Relaxed structures from a DFT study of HfF4 adsorbed on Hf/N-terminated HfN(100)

They can include metastable forms and reference structures, such as a clean host or a free molecule. Learned potentials proposed many of the starting structures, and made any amorphous part.

A slab (F4Hf41N40), relaxed in rev-vdW-DF2 with the first 40 atoms held:
85
Lattice="10.1277 0 0 0 10.1277 0 0 0 25" pbc="T T F"
N 0.01 0 6
Hf 5.074 0 6
N 3.048 1.013 6
Hf 8.112 1.013 6
Hf 1.023 2.026 6
N 6.087 2.026 6
Hf 4.061 3.038 6
N 9.125 3.038 6
N 2.035 4.051 6
Hf 7.099 4.051 6
Hf 0.01 5.064 6
N 5.074 5.064 6
Hf 3.048 6.077 6
N 8.112 6.077 6
N 1.023 7.089 6
Hf 6.087 7.089 6
N 4.061 8.102 6
Hf 9.125 8.102 6
Hf 2.035 9.115 6
N 7.099 9.115 6
Hf 0.01 0 8.265
N 5.074 0 8.265
Hf 3.048 1.013 8.265
N 8.112 1.013 8.265
N 1.023 2.026 8.265
Hf 6.087 2.026 8.265
N 4.061 3.038 8.265
Hf 9.125 3.038 8.265
Hf 2.035 4.051 8.265
N 7.099 4.051 8.265
N 0.01 5.064 8.265
Hf 5.074 5.064 8.265
N 3.048 6.077 8.265
Hf 8.112 6.077 8.265
Hf 1.023 7.089 8.265
N 6.087 7.089 8.265
Hf 4.061 8.102 8.265
N 9.125 8.102 8.265
N 2.035 9.115 8.265
Hf 7.099 9.115 8.265
N 0.005 0 10.548
N 3.048 1.018 10.548
Hf 8.123 1.005 10.523
Hf 1.028 2 10.529
Hf 4.054 3.027 10.523
Hf 7.099 4.051 10.514
Hf 0.018 5.075 10.523
Hf 3.043 6.102 10.529
N 1.023 7.084 10.548
Hf 6.076 7.097 10.523
N 4.067 8.102 10.548
Hf 9.15 8.108 10.529
Hf 5.049 10.122 10.529
N 6.088 2.022 10.557
N 9.129 3.04 10.557
N 2.036 4.051 10.553
N 5.07 5.063 10.557
N 8.111 6.081 10.557
Hf 2.036 9.115 10.637
N 7.099 9.115 10.553
Hf 6.103 2.023 12.7
Hf 9.128 3.055 12.7
Hf 2.036 4.051 12.693
Hf 5.071 5.047 12.7
Hf 8.096 6.079 12.7
Hf 7.099 9.115 12.693
N 5.085 0.006 12.82
Hf 10.057 0.039 12.781
N 8.094 1.027 12.838
Hf 3.087 1.094 12.781
N 1.017 2.037 12.82
N 4.076 3.057 12.838
N 7.099 4.051 12.837
N 10.123 5.046 12.838
N 3.054 6.066 12.82
Hf 0.985 7.009 12.781
N 6.105 7.075 12.838
Hf 4.142 8.063 12.781
N 9.114 8.096 12.82
N 2.036 9.115 12.885
Hf 2.037 9.116 14.894
F 2.951 0.824 15.043
F 1.121 7.279 15.043
F 3.873 8.2 15.043
F 0.2 10.03 15.043

A slab (F4Hf41N40), relaxed in rev-vdW-DF2 with the first 40 atoms held:
85
Lattice="10.1277 0 0 0 10.1277 0 0 0 25" pbc="T T F"
N 0.01 0 6
Hf 5.074 0 6
N 3.048 1.013 6
Hf 8.112 1.013 6
Hf 1.023 2.026 6
N 6.087 2.026 6
Hf 4.061 3.038 6
N 9.125 3.038 6
N 2.035 4.051 6
Hf 7.099 4.051 6
Hf 0.01 5.064 6
N 5.074 5.064 6
Hf 3.048 6.077 6
N 8.112 6.077 6
N 1.023 7.089 6
Hf 6.087 7.089 6
N 4.061 8.102 6
Hf 9.125 8.102 6
Hf 2.035 9.115 6
N 7.099 9.115 6
Hf 0.01 0 8.265
N 5.074 0 8.265
Hf 3.048 1.013 8.265
N 8.112 1.013 8.265
N 1.023 2.026 8.265
Hf 6.087 2.026 8.265
N 4.061 3.038 8.265
Hf 9.125 3.038 8.265
Hf 2.035 4.051 8.265
N 7.099 4.051 8.265
N 0.01 5.064 8.265
Hf 5.074 5.064 8.265
N 3.048 6.077 8.265
Hf 8.112 6.077 8.265
Hf 1.023 7.089 8.265
N 6.087 7.089 8.265
Hf 4.061 8.102 8.265
N 9.125 8.102 8.265
N 2.035 9.115 8.265
Hf 7.099 9.115 8.265
Hf 5.05 0 10.525
Hf 8.126 1.011 10.524
Hf 1.034 2.008 10.526
Hf 4.055 3.03 10.52
Hf 7.099 4.056 10.52
Hf 0.018 5.078 10.518
Hf 3.044 6.1 10.522
Hf 6.078 7.1 10.527
Hf 9.149 8.11 10.521
N 0.013 0.002 10.564
N 3.043 1.004 10.578
N 6.089 2.023 10.559
N 9.13 3.045 10.553
N 2.036 4.057 10.563
N 5.069 5.065 10.553
N 8.114 6.085 10.55
N 1.025 7.089 10.57
N 4.061 8.108 10.566
Hf 2.039 9.124 10.592
N 7.104 9.12 10.552
Hf 6.104 2.035 12.71
Hf 9.126 3.056 12.697
Hf 2.039 4.058 12.706
Hf 5.078 5.059 12.699
Hf 8.101 6.08 12.697
Hf 7.103 9.122 12.694
N 5.103 0.012 12.802
Hf 10.088 0.045 12.793
N 8.103 1.029 12.842
Hf 3.081 1.075 12.822
N 1.014 2.059 12.805
N 7.102 4.06 12.848
N 0.009 5.069 12.83
N 3.057 6.074 12.803
Hf 1.01 7.067 12.826
N 6.105 7.09 12.845
Hf 4.126 8.088 12.794
N 9.12 8.106 12.802
N 2.028 9.101 12.847
N 4.071 3.057 12.857
F 1.18 7.409 14.924
F 3.849 8.186 14.973
F 0.201 10.009 14.972
Hf 2.142 9.333 15.133
F 2.563 0.049 16.799

A slab (F4Hf41N40), relaxed in rev-vdW-DF2 with the first 40 atoms held:
85
Lattice="10.1277 0 0 0 10.1277 0 0 0 25" pbc="T T F"
N 0.01 0 6
Hf 5.074 0 6
N 3.048 1.013 6
Hf 8.112 1.013 6
Hf 1.023 2.026 6
N 6.087 2.026 6
Hf 4.061 3.038 6
N 9.125 3.038 6
N 2.035 4.051 6
Hf 7.099 4.051 6
Hf 0.01 5.064 6
N 5.074 5.064 6
Hf 3.048 6.077 6
N 8.112 6.077 6
N 1.023 7.089 6
Hf 6.087 7.089 6
N 4.061 8.102 6
Hf 9.125 8.102 6
Hf 2.035 9.115 6
N 7.099 9.115 6
Hf 0.01 0 8.265
N 5.074 0 8.265
Hf 3.048 1.013 8.265
N 8.112 1.013 8.265
N 1.023 2.026 8.265
Hf 6.087 2.026 8.265
N 4.061 3.038 8.265
Hf 9.125 3.038 8.265
Hf 2.035 4.051 8.265
N 7.099 4.051 8.265
N 0.01 5.064 8.265
Hf 5.074 5.064 8.265
N 3.048 6.077 8.265
Hf 8.112 6.077 8.265
Hf 1.023 7.089 8.265
N 6.087 7.089 8.265
Hf 4.061 8.102 8.265
N 9.125 8.102 8.265
N 2.035 9.115 8.265
Hf 7.099 9.115 8.265
Hf 8.106 1.004 10.52
Hf 1.022 2.03 10.52
Hf 4.069 3.052 10.518
Hf 7.095 4.074 10.522
Hf 0.001 5.074 10.527
Hf 3.073 6.084 10.521
Hf 9.101 8.102 10.525
Hf 2.05 9.113 10.524
Hf 5.085 10.11 10.527
N 3.053 1.019 10.553
N 6.087 2.031 10.563
N 9.12 3.039 10.554
N 2.037 4.059 10.55
N 5.076 5.063 10.571
N 8.112 6.083 10.566
N 1.027 7.094 10.552
Hf 6.09 7.098 10.592
N 4.064 8.104 10.564
N 7.094 9.106 10.578
N 0.012 10.125 10.559
Hf 0.027 0.009 12.71
Hf 3.05 1.029 12.697
Hf 6.089 2.032 12.706
Hf 9.13 3.033 12.699
Hf 2.024 4.054 12.697
Hf 1.026 7.096 12.694
N 5.064 0.033 12.805
N 1.026 2.034 12.848
N 4.06 3.043 12.83
N 7.108 4.048 12.803
Hf 5.06 5.04 12.826
N 0.028 5.064 12.844
N 3.042 6.08 12.801
Hf 8.177 6.061 12.795
N 6.079 7.074 12.846
Hf 4.011 8.146 12.793
N 9.153 8.114 12.802
N 2.026 9.13 12.842
Hf 7.132 9.178 12.822
N 8.122 1.031 12.857
F 5.231 5.383 14.923
F 7.9 6.16 14.974
F 4.253 7.984 14.973
Hf 6.194 7.308 15.133
F 6.616 8.15 16.799
